Calculated properties

## TiPtSi [F-43m], at 12 GPa
MACE-MPA-0 (machine-learned potential) results
volume: 16.2 Å^3/atom

## Au2MgZr [#194]
r2SCAN+SOC results
volume: 19.1 Å^3/atom